Relaxed structures from a DFT study of these cases:
- an O vacancy with added 2 F near the interface of Al2O3 on Al0.25Ga0.75N(0001)
- an O vacancy near the interface of Al2O3 on Al0.25Ga0.75N(0001)

They can include metastable forms and reference structures, such as a clean host or a free molecule. Learned potentials proposed many of the starting structures, and made any amorphous part.

A periodic cell (Al71F2Ga56H4N75O78), relaxed in r2SCAN:
286
Lattice="11.4785 0 0 -0.4415 11.47 0 -0.3357 -0.4538 23.5157" pbc="T T T"
N 3.487 0.895 0.017
N 5.578 3.185 0.035
N 2.528 4.006 0.127
N 10.951 4.799 0.119
N 7.844 5.5 0.063
N 0.797 10.1 0.063
N 0.355 1.686 0.199
N 8.721 2.403 0.155
N 4.71 6.297 0.198
N 6.917 8.597 0.186
N 6.533 0.168 0.316
N 1.733 7.086 0.277
N 10.039 7.847 0.325
N 3.941 9.338 0.252
N 9.11 10.925 0.336
Al 5.173 1.463 0.729
Ga 2.179 2.185 0.733
Ga 7.349 3.724 0.693
Ga 10.476 3.008 0.755
Ga 4.323 4.471 0.77
Ga 1.22 5.26 0.815
Ga 9.571 6.003 0.816
Ga 6.537 6.766 0.784
Al 3.485 7.578 0.848
Ga 2.562 10.63 0.766
Ga 10.953 11.344 0.815
Al 8.28 0.722 0.887
Ga 0.354 8.357 0.854
Ga 8.664 9.092 0.905
Al 5.661 9.839 0.862
N 5.172 1.386 2.67
N 2.155 2.163 2.703
N 10.519 2.963 2.705
N 7.399 3.721 2.686
N 4.317 4.484 2.726
N 6.524 6.789 2.737
N 3.399 7.551 2.734
N 5.661 9.884 2.746
N 2.552 10.662 2.722
N 8.242 0.676 2.763
N 1.242 5.298 2.762
N 9.613 6.006 2.767
N 0.396 8.3 2.793
N 8.726 9.081 2.818
N 10.952 11.364 2.753
Al 6.503 0.174 3.343
Al 3.445 0.923 3.342
Ga 5.64 3.184 3.322
Ga 0.368 1.689 3.361
Ga 8.738 2.47 3.355
Ga 2.551 3.969 3.35
Ga 10.953 4.739 3.385
Ga 7.833 5.494 3.366
Ga 4.753 6.274 3.36
Al 1.684 7.039 3.382
Ga 10.073 7.799 3.39
Ga 6.952 8.569 3.409
Ga 3.87 9.357 3.352
Ga 0.812 10.107 3.405
Ga 9.168 10.881 3.396
N 6.53 0.156 5.238
N 3.411 0.876 5.255
N 0.321 1.702 5.315
N 8.795 2.462 5.309
N 5.653 3.191 5.276
N 2.553 3.959 5.3
N 10.939 4.688 5.342
N 7.82 5.523 5.32
N 4.803 6.291 5.317
N 1.669 7.021 5.278
N 10.047 7.82 5.339
N 3.846 9.367 5.298
N 0.839 10.108 5.348
N 9.187 10.814 5.344
N 6.996 8.537 5.357
Ga 8.301 0.66 5.911
Ga 5.183 1.405 5.906
Al 10.517 2.939 5.948
Ga 7.419 3.706 5.923
Ga 4.332 4.476 5.9
Ga 9.619 6.007 5.924
Al 6.538 6.784 5.918
Ga 3.435 7.562 5.919
Al 8.741 9.062 5.933
Ga 5.639 9.844 5.918
Al 2.564 10.612 5.942
Ga -0.074 -0.105 5.972
Ga 2.108 2.171 5.952
Ga 1.235 5.238 5.957
Ga 0.358 8.314 5.956
N 5.175 1.402 7.844
N 4.29 4.446 7.843
N 6.545 6.77 7.811
N 8.758 9.062 7.827
N 2.594 10.575 7.839
N -0.032 -0.083 7.93
N 8.322 0.679 7.854
N 2.072 2.203 7.922
N 10.52 2.882 7.857
N 7.448 3.658 7.877
N 1.27 5.203 7.933
N 9.638 5.986 7.867
N 3.443 7.588 7.866
N 0.363 8.3 7.907
N 5.596 9.836 7.858
Ga 4.756 6.255 8.398
Ga 6.539 0.157 8.477
Ga 3.413 0.894 8.535
Al 0.35 1.66 8.544
Al 8.774 2.413 8.452
Ga 5.639 3.166 8.479
Al 2.587 3.938 8.488
Ga 10.929 4.693 8.508
Ga 7.864 5.477 8.451
Ga 1.693 7.032 8.52
Ga 10.071 7.771 8.516
Ga 6.965 8.595 8.454
Al 3.873 9.336 8.501
Ga 9.211 10.849 8.484
Ga 0.852 10.078 8.586
N 8.815 2.435 10.336
N 4.773 6.215 10.324
N 6.567 0.167 10.385
N 5.621 3.165 10.42
N 2.666 3.962 10.401
N 7.84 5.481 10.414
N 6.92 8.639 10.4
N 3.863 9.318 10.387
N 9.23 10.82 10.423
N 3.354 0.895 10.474
N 0.31 1.651 10.496
N 10.899 4.671 10.485
N 1.705 7.006 10.498
N 10.075 7.733 10.467
N 0.918 10.04 10.554
Ga 6.514 6.809 10.8
Ga 7.419 3.644 10.893
Ga 1.256 5.183 10.895
Ga 8.322 0.641 11.029
Al 10.483 2.903 11.035
Al 4.419 4.487 10.981
Ga 3.514 7.534 11
Ga 8.729 9.059 10.996
Ga 2.094 2.207 11.07
Ga 0.363 8.261 11.144
Al 5.514 9.98 11.089
Ga -0.495 11.237 11.145
Ga 5.131 1.331 11.17
Ga 9.565 5.979 11.175
Al 2.699 10.63 11.277
O 4.456 11.063 12.218
H 8.375 0.667 12.571
O 7.398 3.321 12.749
O 4.857 4.783 12.711
O 1.185 5.024 12.735
F 5.896 9.231 12.675
F 6.661 6.942 12.768
O 3.906 7.339 12.826
O 8.926 8.846 12.833
O 4.667 2.168 12.946
O 10.432 2.975 12.87
O 1.845 2.488 12.992
O 9.027 6.033 13.03
O 0.164 7.865 13.047
O -0.521 10.665 12.975
O 2.219 10.793 13.046
Al 5.77 3.428 13.556
Al 8.154 7.515 13.645
Al 8.821 2.821 13.719
Al 0.511 3.6 13.671
Al 0.814 6.396 13.785
Al 3.939 5.807 13.901
Al 5.115 8.195 13.876
Al 10.427 9.105 13.941
Al 3.864 11.078 13.894
Al 3.262 2.379 14.047
Al 0.836 11.052 14.096
O 8.654 1.288 14.642
O -0.353 5.312 14.608
O 2.347 6.229 14.687
O 6.891 8.427 14.749
O 3.97 3.919 14.834
Al 9.349 5.636 14.823
O 4.172 9.443 14.764
O 5.602 0.38 14.862
O 0.375 0.787 15.039
O 3.247 0.854 15.002
O 5.027 6.721 14.987
O 9.577 7.567 14.992
O 6.551 2.972 15.118
O 8.996 3.898 15.063
O 0.581 9.609 15.122
O 9.361 10.153 15.118
Al 10.096 0.404 15.282
O 0.896 3.343 15.405
Al 7.038 1.118 15.453
O 7.509 5.837 15.455
Al 7.898 9.502 15.846
Al 6.475 7.166 16.068
Al 7.47 4.139 16.182
Al 4.569 0.857 16.367
Al -0.086 4.751 16.35
Al 2.315 6.438 16.441
O 7.235 10.987 16.447
Al 0.534 1.923 16.535
Al 3.997 9.136 16.5
Al 4.333 4.022 16.59
O 2.487 8.193 16.684
O 10.291 1.273 16.785
O 9.725 5.675 16.794
Al 0.922 9.14 16.769
O 0.698 6.199 16.901
Al 9.621 7.461 16.934
O 7.933 8.113 16.977
O 6.199 1.408 17.076
O 3.861 2.395 17.107
O 5.925 4.563 17.244
O 5.26 8.018 17.192
O 3.239 5.229 17.332
O 10.746 8.798 17.314
O 3.952 10.738 17.288
O -0.218 3.41 17.538
O 8.462 3.705 17.669
O 1.523 1.333 17.941
Al 7.166 0.306 17.956
Al 9.601 2.395 17.952
O 1.531 9.834 18.348
Al 9.069 5.244 18.565
O 8.487 1.125 18.672
Al 3.29 2.289 18.789
O 9.698 7.094 18.848
Al 5.032 7.634 18.926
Al 10.263 9.253 18.985
Al 1.518 -0.047 19.086
Al 5.88 4.599 19.09
O 5.886 10.736 19.108
O 2.101 3.621 19.185
O 8.663 10.037 19.211
Al 4.071 10.613 19.217
O -0.641 10.957 19.182
Al 0.278 3.383 19.332
Al 2.907 5.266 19.257
O 4.634 5.969 19.328
O 3.71 8.777 19.256
O 3.39 0.573 19.449
O 1.67 6.6 19.363
O 10.563 2.08 19.479
O 4.789 3.225 19.528
O 10.647 4.851 19.476
Al 1.918 8.404 19.526
Al 9.843 0.419 19.581
O 7.531 5.138 19.587
Al -0.2 6.588 19.684
Al 7.089 9.626 19.734
O 6.47 8.036 19.789
O 0.09 8.445 19.944
O 1.574 -0.318 21.011
O 6.709 2.009 21.215
O 0.547 3.543 21.213
O 3.026 5.059 21.175
O 3.963 10.559 21.186
O 9.287 0.538 21.301
O 2.028 8.616 21.343
O 3.4 2.226 21.43
Al 5.222 2.865 21.428
O 5.785 4.698 21.41
O 10.799 6.293 21.448
O 8.933 3.775 21.472
Al 7.588 5.059 21.524
O 7.219 9.688 21.501
Al 3.168 0.403 21.56
O 8.005 6.861 21.6
O 4.805 7.584 21.597
O 10.007 9.211 21.619
Al 0.459 9.544 21.637
Al 10.59 4.47 21.725
Al 8.324 2.049 21.778
Al 2.233 3.571 21.767
Al 4.456 5.834 21.846
Al 6.608 8.003 21.759
Al 3.653 8.946 21.905
Al 9.618 7.469 22.017
Al 8.733 10.404 22.037
H 0.016 1.208 22.693
H 6.229 -0.304 22.806
H 1.362 6.651 22.771

A periodic cell (Al71F2Ga56H4N75O78, charge +1, net moment 1 μB), relaxed in r2SCAN:
286
Lattice="11.4785 0 0 -0.4415 11.47 0 -0.3357 -0.4538 23.5157" pbc="T T T"
N 3.497 0.895 0.023
N 2.532 4.003 0.119
N 10.936 4.79 0.099
N 7.836 5.493 0.072
N 0.795 10.093 0.063
N 0.36 1.68 0.196
N 8.719 2.395 0.173
N 4.703 6.292 0.213
N 6.918 8.583 0.191
N 3.945 9.33 0.248
N 6.532 0.144 0.337
N 1.727 7.08 0.273
N 10.031 7.848 0.324
N 9.109 10.926 0.336
N 5.605 3.163 0.463
Ga 2.179 2.179 0.735
Al 5.154 1.359 0.818
Ga 10.484 3 0.751
Ga 7.438 3.745 0.773
Ga 4.264 4.519 0.831
Ga 1.2 5.256 0.797
Ga 9.571 6.009 0.809
Ga 6.538 6.762 0.797
Al 3.473 7.583 0.848
Ga 2.553 10.615 0.758
Ga 10.951 11.336 0.814
Al 8.278 0.71 0.902
Ga 0.345 8.353 0.851
Ga 8.662 9.093 0.907
Al 5.662 9.814 0.872
N 5.159 1.357 2.727
N 2.146 2.159 2.702
N 10.508 2.959 2.701
N 7.406 3.721 2.741
N 1.225 5.294 2.749
N 6.513 6.787 2.747
N 3.387 7.552 2.733
N 2.54 10.657 2.718
N 8.23 0.67 2.775
N 4.298 4.488 2.769
N 9.601 6.007 2.762
N 0.382 8.297 2.789
N 8.713 9.08 2.821
N 5.652 9.874 2.756
N 10.939 11.36 2.753
Ga 5.63 3.178 3.341
Al 6.503 0.154 3.372
Al 3.419 0.911 3.36
Ga 0.353 1.685 3.356
Ga 8.741 2.453 3.38
Ga 2.519 3.964 3.359
Ga 10.935 4.737 3.38
Ga 7.829 5.507 3.387
Ga 4.743 6.29 3.376
Al 1.669 7.036 3.373
Ga 10.06 7.799 3.389
Ga 6.945 8.567 3.421
Ga 3.857 9.355 3.357
Ga 0.797 10.101 3.401
Ga 9.157 10.876 3.405
N 6.514 0.152 5.259
N 3.389 0.873 5.261
N 0.295 1.703 5.306
N 8.775 2.454 5.326
N 5.634 3.193 5.287
N 2.523 3.959 5.3
N 10.911 4.689 5.334
N 7.8 5.531 5.331
N 4.786 6.303 5.325
N 1.652 7.022 5.266
N 10.023 7.823 5.339
N 3.83 9.372 5.304
N 0.815 10.108 5.344
N 6.979 8.543 5.369
N 9.161 10.816 5.353
Ga 8.277 0.657 5.939
Ga 5.163 1.404 5.905
Ga 2.079 2.165 5.939
Ga 7.406 3.713 5.923
Ga 4.304 4.487 5.884
Ga 1.201 5.246 5.945
Ga 9.599 6.011 5.928
Al 6.521 6.792 5.929
Ga 3.41 7.568 5.919
Ga 0.336 8.309 5.943
Al 8.724 9.066 5.945
Ga 5.621 9.845 5.933
Al 2.538 10.61 5.936
Ga 11.378 -0.101 5.963
Al 10.496 2.941 5.952
N 5.149 1.416 7.846
N 4.247 4.469 7.818
N 6.527 6.787 7.821
N 8.738 9.072 7.845
N 2.557 10.579 7.832
N -0.072 -0.075 7.915
N 8.274 0.679 7.888
N 2.037 2.191 7.898
N 10.488 2.885 7.857
N 7.429 3.674 7.872
N 1.226 5.216 7.908
N 9.607 5.993 7.867
N 3.417 7.605 7.867
N 0.337 8.291 7.891
N 5.576 9.848 7.88
Ga 5.61 3.206 8.424
Al 2.53 3.938 8.429
Ga 4.732 6.271 8.386
Ga 6.491 0.172 8.511
Ga 3.383 0.902 8.505
Al 0.314 1.663 8.539
Al 8.742 2.418 8.464
Ga 10.893 4.698 8.51
Ga 7.841 5.488 8.462
Ga 1.67 7.031 8.516
Ga 10.051 7.769 8.518
Ga 6.951 8.606 8.461
Al 3.844 9.354 8.485
Ga 0.793 10.073 8.537
Ga 9.185 10.865 8.506
N 8.768 2.429 10.341
N 5.574 3.246 10.348
N 2.575 3.932 10.303
N 4.75 6.241 10.308
N 7.81 5.501 10.43
N 6.918 8.659 10.435
N 3.847 9.386 10.381
N 9.204 10.857 10.444
N 6.451 0.179 10.465
N 3.357 0.871 10.467
N 0.28 1.654 10.485
N 10.851 4.678 10.478
N 1.704 7.003 10.496
N 10.059 7.732 10.466
N 0.831 10.021 10.496
Ga 6.488 6.815 10.817
Ga 7.379 3.663 10.897
Al 4.28 4.504 10.899
Ga 1.22 5.169 10.881
Ga 5.117 1.495 11.03
Ga 2.061 2.202 11.041
Al 10.44 2.907 11.05
Ga 3.509 7.568 10.999
Ga 8.761 9.089 11.007
Al 5.566 9.904 11.029
Ga 8.268 0.656 11.082
Al 2.534 10.581 11.092
Ga -0.071 -0.2 11.183
Ga 9.537 5.99 11.195
Ga 0.346 8.233 11.152
H 8.307 0.591 12.613
O 4.306 4.59 12.615
O 7.338 3.253 12.696
O 1.138 4.965 12.7
F 6.703 7.313 12.73
O 4.097 7.441 12.758
O 9.103 8.979 12.827
O 5.299 9.956 12.772
O 4.784 1.926 12.865
O 10.402 2.969 12.874
O 2.556 10.773 12.867
O 1.859 2.39 12.965
O 8.992 6.146 13.036
O -0.241 10.743 12.998
O 0.283 7.869 13.053
Al 5.711 3.416 13.632
Al 0.52 3.547 13.647
Al 8.268 7.695 13.648
Al 8.739 2.854 13.753
Al 4.227 5.947 13.797
Al 0.935 6.358 13.771
Al 5.173 8.458 13.838
Al 4.107 10.92 13.844
Al 3.336 2.185 13.925
Al 10.638 9.207 13.961
F 6.014 5.091 14.065
Al 1.171 11.149 14.161
O 8.758 1.284 14.616
O -0.313 5.39 14.6
O 2.539 6.166 14.588
O 7 8.623 14.709
O 4.16 3.476 14.835
Al 9.404 5.738 14.816
O 5.638 0.4 14.866
O 3.2 0.644 14.899
O 4.128 9.475 14.899
O 9.015 4.019 15.007
O 5.053 7.033 15.021
O 9.648 7.646 14.992
O 0.512 0.8 15.091
O 6.777 2.868 15.075
O 0.768 9.642 15.117
O 9.521 10.222 15.119
Al 10.228 0.471 15.245
O 0.877 3.364 15.386
Al 7.114 1.12 15.461
O 7.638 5.995 15.678
Al 8.034 9.626 15.832
Al 7.505 4.2 16.105
Al 6.544 7.342 16.055
Al 4.59 0.766 16.345
Al -0.031 4.79 16.327
Al 2.464 6.385 16.346
O 7.317 11.072 16.448
Al 0.568 1.961 16.544
Al 4.353 3.845 16.542
Al 4.042 9.095 16.58
O 10.336 1.319 16.777
O 9.854 5.73 16.833
O 0.848 6.192 16.818
O 2.565 8.126 16.755
Al 1.012 9.098 16.771
Al 9.65 7.512 16.909
O 8.021 8.282 16.983
O 6.17 1.387 17.08
O 3.79 2.246 17.055
O 5.932 4.476 17.105
O 3.292 5.107 17.266
O 5.365 8.084 17.279
O 10.827 8.795 17.318
O 3.964 10.716 17.346
O -0.158 3.451 17.552
O 8.502 3.752 17.625
Al 9.619 2.427 17.94
Al 7.176 0.333 17.963
O 1.531 1.328 17.998
O 1.575 9.823 18.37
Al 9.088 5.276 18.528
O 8.489 1.173 18.682
Al 3.116 2.189 18.655
Al 5.905 4.648 18.878
O 9.708 7.141 18.876
Al 5.071 7.644 18.968
Al 10.271 9.236 18.982
Al 1.517 -0.088 19.129
O 5.912 10.758 19.13
O 2.113 3.597 19.199
Al 2.932 5.242 19.194
O 8.681 10.066 19.232
Al 4.093 10.614 19.237
O -0.633 10.951 19.206
O 4.812 3.264 19.327
Al 0.278 3.402 19.341
O 4.662 5.963 19.253
O 3.741 8.77 19.309
O 1.675 6.573 19.359
O 3.401 0.589 19.509
O 10.578 2.09 19.474
O 10.626 4.859 19.515
O 7.502 5.141 19.546
Al 1.943 8.379 19.529
Al 9.845 0.432 19.579
Al -0.192 6.6 19.707
Al 7.109 9.634 19.741
O 6.508 8.036 19.828
O 0.114 8.451 19.962
O 1.601 -0.318 21.038
Al 5.197 2.909 21.015
O 3.057 5.052 21.137
O 0.564 3.551 21.219
O 3.994 10.555 21.206
O 9.255 0.555 21.302
O 6.607 2.001 21.359
O 2.042 8.601 21.352
O 3.535 2.275 21.484
O 8.894 3.756 21.46
O 5.754 4.628 21.452
Al 7.559 5.04 21.501
O 10.806 6.298 21.466
O 7.224 9.689 21.517
Al 3.217 0.41 21.559
O 8.001 6.828 21.609
O 4.819 7.549 21.598
O 10.007 9.208 21.625
Al 0.47 9.53 21.633
Al 10.573 4.466 21.692
Al 8.284 2.044 21.801
Al 2.262 3.584 21.753
Al 6.621 7.998 21.761
Al 4.459 5.809 21.865
Al 3.669 8.93 21.893
Al 9.611 7.466 22.014
Al 8.737 10.41 22.033
H 0.022 1.201 22.69
H 6.205 -0.316 22.826
H 1.353 6.655 22.767

A periodic cell (Al71F2Ga56H4N75O78, charge +2), relaxed in r2SCAN:
286
Lattice="11.4785 0 0 -0.4415 11.47 0 -0.3357 -0.4538 23.5157" pbc="T T T"
N 3.492 0.898 0.026
N 2.532 4.006 0.125
N 10.933 4.794 0.105
N 7.833 5.497 0.099
N 0.793 10.096 0.067
N 0.353 1.685 0.2
N 8.71 2.402 0.179
N 4.702 6.292 0.226
N 6.915 8.588 0.199
N 6.528 0.153 0.341
N 1.724 7.084 0.277
N 10.028 7.85 0.333
N 3.941 9.332 0.252
N 9.106 10.929 0.341
N 5.6 3.17 0.409
Ga 2.176 2.181 0.73
Ga 10.477 3.006 0.75
Ga 7.394 3.736 0.75
Al 5.158 1.395 0.801
Ga 4.286 4.496 0.813
Ga 1.202 5.259 0.795
Ga 9.569 6.011 0.812
Ga 6.533 6.767 0.798
Al 3.47 7.585 0.849
Ga 2.553 10.621 0.757
Ga 10.949 11.339 0.812
Al 8.273 0.713 0.9
Ga 0.344 8.357 0.851
Ga 8.659 9.098 0.908
Al 5.656 9.824 0.871
N 5.155 1.365 2.731
N 2.141 2.162 2.704
N 10.503 2.964 2.706
N 3.383 7.556 2.737
N 2.537 10.66 2.721
N 8.228 0.675 2.779
N 7.395 3.725 2.755
N 4.295 4.49 2.777
N 1.221 5.299 2.751
N 9.599 6.013 2.771
N 6.51 6.794 2.758
N 0.379 8.302 2.793
N 8.711 9.085 2.827
N 5.649 9.88 2.759
N 10.936 11.364 2.755
Ga 5.62 3.175 3.334
Ga 2.511 3.967 3.35
Al 6.498 0.159 3.366
Al 3.415 0.914 3.354
Ga 0.35 1.688 3.352
Ga 8.74 2.455 3.372
Ga 10.934 4.742 3.378
Ga 7.827 5.515 3.379
Ga 4.736 6.295 3.369
Al 1.665 7.041 3.371
Ga 10.06 7.807 3.387
Ga 6.942 8.578 3.419
Ga 3.854 9.361 3.354
Ga 0.795 10.106 3.399
Ga 9.156 10.882 3.401
N 6.51 0.158 5.261
N 3.389 0.877 5.261
N 0.293 1.706 5.307
N 8.77 2.461 5.329
N 5.632 3.198 5.293
N 2.523 3.963 5.298
N 10.91 4.694 5.336
N 7.799 5.532 5.332
N 4.782 6.304 5.324
N 1.649 7.027 5.267
N 10.021 7.827 5.342
N 3.828 9.375 5.306
N 0.812 10.112 5.346
N 6.977 8.549 5.372
N 9.159 10.822 5.355
Ga 8.274 0.66 5.93
Ga 5.159 1.406 5.902
Ga 2.078 2.168 5.935
Al 10.497 2.946 5.949
Ga 7.403 3.717 5.922
Ga 4.3 4.491 5.882
Ga 1.2 5.252 5.942
Ga 9.6 6.016 5.925
Al 6.518 6.798 5.922
Ga 3.406 7.573 5.915
Ga 0.335 8.314 5.941
Al 8.722 9.072 5.942
Ga 5.617 9.848 5.928
Al 2.536 10.613 5.934
Ga 11.377 -0.096 5.959
N 5.15 1.417 7.848
N 4.247 4.471 7.817
N 6.526 6.788 7.817
N 8.739 9.075 7.849
N 2.557 10.581 7.832
N -0.072 -0.075 7.919
N 8.275 0.681 7.889
N 2.037 2.192 7.895
N 10.487 2.887 7.857
N 7.429 3.676 7.874
N 1.226 5.218 7.905
N 9.606 5.995 7.866
N 3.419 7.606 7.863
N 0.338 8.293 7.891
N 5.578 9.852 7.882
Ga 5.607 3.21 8.423
Al 2.529 3.938 8.427
Ga 4.731 6.273 8.386
Ga 6.49 0.173 8.503
Ga 3.38 0.903 8.506
Al 0.317 1.666 8.54
Al 8.744 2.424 8.456
Ga 10.895 4.701 8.509
Ga 7.841 5.493 8.464
Ga 1.672 7.032 8.515
Ga 10.055 7.771 8.518
Ga 6.951 8.605 8.461
Al 3.843 9.355 8.484
Ga 0.795 10.073 8.538
Ga 9.187 10.867 8.496
N 8.768 2.423 10.342
N 5.573 3.246 10.346
N 2.575 3.931 10.3
N 4.752 6.24 10.307
N 7.813 5.5 10.429
N 6.92 8.657 10.432
N 3.85 9.386 10.379
N 6.456 0.181 10.472
N 3.356 0.871 10.466
N 0.281 1.652 10.485
N 10.852 4.677 10.475
N 1.707 7.004 10.492
N 10.062 7.729 10.465
N 0.833 10.018 10.497
N 9.208 10.854 10.451
Ga 6.488 6.812 10.825
Ga 7.375 3.667 10.896
Al 4.277 4.505 10.901
Ga 1.223 5.17 10.882
Ga 8.267 0.659 11.044
Ga 5.108 1.5 11.036
Ga 2.062 2.204 11.05
Ga 3.511 7.569 11.002
Ga 8.759 9.08 11.013
Al 5.565 9.897 11.033
Al 10.447 2.908 11.054
Al 2.537 10.579 11.095
Ga -0.058 -0.199 11.192
Ga 9.54 5.985 11.204
Ga 0.35 8.23 11.158
H 8.349 0.538 12.602
O 4.302 4.588 12.616
O 7.338 3.226 12.684
O 1.144 4.97 12.696
F 6.714 7.308 12.724
O 4.109 7.441 12.754
O 9.106 8.97 12.826
O 5.305 9.956 12.774
O 4.781 1.926 12.863
O 10.399 2.973 12.873
O 2.557 10.765 12.867
O 1.857 2.395 12.966
O 8.997 6.134 13.039
O -0.241 10.741 13
O 0.287 7.863 13.051
Al 5.713 3.406 13.637
Al 0.515 3.563 13.655
Al 8.274 7.684 13.655
Al 8.734 2.863 13.758
Al 4.233 5.946 13.795
Al 0.942 6.356 13.778
Al 5.182 8.455 13.844
Al 4.105 10.914 13.849
Al 3.332 2.185 13.93
F 6.033 5.081 14.046
Al 10.646 9.196 13.971
Al 1.177 11.142 14.168
O 8.754 1.246 14.543
O -0.307 5.367 14.59
O 2.549 6.164 14.585
O 7.006 8.618 14.707
O 4.177 3.466 14.84
Al 9.412 5.729 14.828
O 5.634 0.401 14.862
O 3.2 0.639 14.898
O 4.136 9.469 14.902
O 9.026 4.008 15.02
O 5.065 7.022 15.016
O 9.657 7.637 14.99
O 0.518 0.791 15.093
O 6.807 2.858 15.065
O 0.768 9.631 15.113
O 9.524 10.214 15.114
Al 10.235 0.464 15.223
O 0.893 3.36 15.389
Al 7.115 1.106 15.455
O 7.641 5.987 15.679
Al 8.038 9.622 15.834
Al 7.508 4.194 16.116
Al 6.548 7.335 16.058
Al -0.02 4.787 16.329
Al 2.473 6.388 16.344
Al 4.591 0.768 16.351
O 7.326 11.076 16.44
Al 0.568 1.961 16.544
Al 4.348 3.843 16.549
Al 4.047 9.096 16.587
O 10.311 1.349 16.735
O 9.862 5.725 16.826
O 0.847 6.209 16.789
O 2.572 8.126 16.754
Al 1.014 9.088 16.771
Al 9.655 7.506 16.913
O 8.025 8.277 16.98
O 6.176 1.387 17.072
O 3.792 2.245 17.066
O 5.932 4.461 17.112
O 3.288 5.106 17.268
O 5.369 8.077 17.279
O 10.826 8.794 17.316
O 3.968 10.717 17.348
O -0.153 3.453 17.554
O 8.503 3.755 17.632
Al 9.618 2.428 17.939
Al 7.177 0.332 17.962
O 1.528 1.331 17.998
O 1.573 9.818 18.369
Al 9.092 5.276 18.53
O 8.495 1.167 18.676
Al 3.125 2.192 18.672
Al 5.901 4.632 18.89
O 9.707 7.131 18.871
Al 5.072 7.638 18.969
Al 10.275 9.244 18.977
Al 1.52 -0.088 19.123
O 5.914 10.755 19.128
O 2.113 3.599 19.208
Al 2.93 5.243 19.201
O 8.683 10.062 19.242
Al 4.094 10.611 19.241
O -0.634 10.957 19.193
Al 0.28 3.4 19.343
O 4.662 5.957 19.256
O 3.742 8.767 19.311
O 4.811 3.254 19.357
O 1.67 6.572 19.355
O 3.395 0.58 19.508
O 10.576 2.09 19.47
O 10.627 4.857 19.521
O 7.501 5.139 19.547
Al 1.941 8.378 19.53
Al 9.846 0.432 19.582
Al -0.195 6.6 19.712
Al 7.109 9.632 19.745
O 6.507 8.033 19.834
O 0.108 8.452 19.963
O 1.593 -0.322 21.037
Al 5.192 2.905 21.064
O 3.055 5.054 21.147
O 0.558 3.548 21.225
O 3.991 10.555 21.21
O 9.261 0.557 21.307
O 6.622 1.994 21.333
O 2.038 8.597 21.354
O 3.511 2.267 21.476
O 8.893 3.762 21.468
O 5.759 4.637 21.46
Al 7.559 5.042 21.48
O 10.803 6.301 21.471
O 7.222 9.687 21.523
Al 3.207 0.406 21.559
O 7.997 6.824 21.621
O 4.817 7.549 21.607
O 10.006 9.207 21.635
Al 0.467 9.529 21.634
Al 10.573 4.471 21.693
Al 8.29 2.045 21.799
Al 2.256 3.583 21.753
Al 6.616 7.998 21.763
Al 4.457 5.81 21.873
Al 3.665 8.93 21.894
Al 9.609 7.468 22.02
Al 8.736 10.41 22.035
H 0.015 1.207 22.694
H 6.201 -0.308 22.83
H 1.351 6.661 22.771
